First-principles data

4H-SiC, tin-on-carbon substitution (Sn_C), 4H, hexagonal C site, charge state +1, 1 unpaired electron; PBEsol (partly with r²SCAN force constants) + T-matrix (remark: not checked against measurements; the defect's scattering is probably a little low; a weak resonance can come from the cell's size; leaves out scattering by the defect's spin or reorientation; rough, as its electronic state depends on the k-points; sensitive to a small gap between the defect's levels); ν_res for phonon scattering: 3.4 THz